Ca₃Mg₄Sc (110) surface in P4/mmm, 8.0 Å thick / r2SCAN / E_vac − E_F 3.27 eV